ordered Hf0.25Ti0.75N (Cmmm, orthorhombic), nitrogen-site oxygen (ON) (next to 1 Hf and 5 Ti), 6.25% O by r2SCAN => a-axis length 6.107 angstrom, unit cell dimension b 8.638 angstrom, unit-cell parameter c 3.067 angstrom, doped-site bond distance d_avg, averaged over the 6 nearest neighbours 2.258 angstrom, relative change in mean atomic volume 0.276 %
Hf1 N3 Ti1 V1 (P3m1, trigonal) by PBEsol => DOS near EF (about ±0.4 eV) 0.503 states/eV per atom
BN (P-6m2), sheet, 4 layers by HSE06@PBE (remark: doubtful) => VBM depth below vacuum 6.68 eV
Rb2KScH6 (Fm-3m), (110) surface, 6.5 Å film by PBE => surface energy 0.25 J m-2
ordered CuGaS1.5Se0.5 (C2, monoclinic), neutral copper antisite on the gallium site (CuGa), 32-atom cell, from the pure elements by PBE (remark: doubtful: it includes the strain energy of another functional's geometry) => formation energy E_f 1.18 eV
cubic BaZrO3 (Pm-3m), Sc substituting for Zr, 1 in 8 by HSE06 => computed highest occupied to lowest unoccupied eigenvalue gap 0.000 eV
ordered AlP0.6As0.4(11-20) slab (R3m, rhombohedral), 7.9 Å film by PBE => electron affinity χ 4.29 eV
YAlGe (Cmcm), (100) surface, 4.1 Å film by PBE => surface energy 1.14 J m-2
Ga1 In2 P3(11-20) slab (P3m1, trigonal), 6.1 Å film by HSE06@PBE => VBM depth below vacuum 5.69 eV
Ag1 F8 H4 Li3 (R-3m, rhombohedral) by PBEsol => K0 47 GPa
Nb1 S4 Sn1 (P2/m, monoclinic), atomically thin sheet, 2 layers by PBE+D3(BJ) => nearest-neighbor distance averaged over all atoms 2.475 angstrom, thickness between the outermost atoms 8.614 angstrom, average layer spacing d_avg 5.647 angstrom
As1 In8 N7 (Cm, monoclinic), indium-site zinc (ZnIn) (site 8 of 8), 6.25% Zn by PBE => DOS near EF (about ±0.4 eV) 0.060 states/eV per atom